First-principles data

Rh(acac)(CO)2 adsorbed on Rh(111) precovered with 5.1 O per nm², 1.57 nm² cell, acac: acetylacetonate by rev-vdW-DF2 => shortest bond from adsorbate Rh to surface Rh 2.54 angstrom, shortest C–Rh bond length between adsorbate and surface 1.96 angstrom, r_max(C–C), adsorbate-internal bonds 1.50 angstrom, maximum Rh-O bond length within the adsorbate 2.11 angstrom, maximum C-O bond length within the adsorbate 1.27 angstrom, maximum Rh-C bond length within the adsorbate 2.04 angstrom